DFT results

When Rb6CuSi2O8 [P-1] is calculated with r2SCAN+U, the nearest neighbours (Si–O) is 1.62 Å, the nearest neighbours (Cu–O) is 1.96 Å and the nearest neighbours (Rb–O) is 2.77 Å.

When Ba4OF6 [P63mc] is calculated with r2SCAN, the elastic constant (C11) is 67.3 GPa, the elastic constant (C12) is 59.1 GPa, the elastic constant (C13) is 30.8 GPa, the elastic constant (C33) is 48.5 GPa and the elastic constant (C44) is 13.0 GPa.